{"compound": "Pt2Pb3", "space_group": "P-3m1", "method": "PET-OMat-S (machine-learned potential)", "lowest q = 0 optical phonon frequency ν_opt (minus sign if imaginary) [cm⁻¹]": 41.72}